Computed values

* Sc₁₀Sb₃Te₃ [P6̄2m], Cl atom occupying a Te lattice site (Cl_{Te}), 1-in-6 replacement: PET-OMAD-S (machine-learned potential) substitution energy 0.77 eV
* TaTi₃S₂Te₅Se [Pm]: mBEEF density of states within about 0.4 eV of the Fermi level 0.487 states/eV per atom
* Gd2S3-type yttrium(III) oxide: WC calculated band gap 2.69 eV; vs measured: Y2O3 (cubic, Ia-3): band gap 5.6 eV
* NiRu₄Hf₅(110) surface [P4/mmm], t_film = 9.0 Å: mTASK work function 3.90 eV
* CuAuBa₂As₂(112̄0) surface [P6̄m2], t_film = 4.4 Å: vdW-DF-C09 electron affinity 1.89 eV
* Ba3W2O9 [R-3c], Na substituting for Ba, 1 in 6: PBEsol substitution energy 5.19 eV
* Ba9Ge4O [C2/m], neutral Ge interstitial, 28-atom cell: r²SCAN largest shift of a host atom 0.868 Å
* Pd₅Ir(112̄0) surface [P6̄m2], t_film = 5.5 Å: LDA (remark: doubtful: it includes the strain energy of another functional's geometry) surface energy 2.46 J/m²